Simulation summary

Task: estimate the r²SCAN+D3(BJ) result for HfSe$_2$Te$_2$Zr in P2/m (uniaxially strained by -1.2% along [001]).
Answer: longest center-to-vertex distance in the Te coordination polyhedron 2.885 Å and average lateral strain 0.236 %